At the r2SCAN+rVV10 with HSE06 band edges level, orthorhombic ZrGe2(010) on an orthorhombic BaTiO3(010) substrate (remark: this method failed a lab check: a barrier's change between two metals on one substrate) shows an electron barrier of 0.174 eV and a hole barrier of 3.34 eV.
At the r2SCAN+rVV10 with HSE06 band edges level, monoclinic Ni3Sn4(100) on a trigonal SiO2(10-10) substrate (remark: this method failed a lab check: a barrier's change between two metals on one substrate) shows an electron barrier of 3.96 eV and a hole barrier of 3.90 eV.
At the r2SCAN+rVV10 with HSE06 band edges level, cubic PrMg(110) on a trigonal La2O2Se(0001) substrate, lattice match 4 (remark: this method failed a lab check: a barrier's change between two metals on one substrate; 4f levels left out) shows an electron barrier of 0.560 eV and a hole barrier of 2.70 eV.
At the r2SCAN+rVV10 with HSE06 band edges level, cubic Rh(111) on a rhombohedral CsICl2(01-12) substrate, lattice match 2 (remark: this method failed a lab check: a barrier's change between two metals on one substrate) shows an electron barrier of 1.93 eV and a hole barrier of 1.28 eV.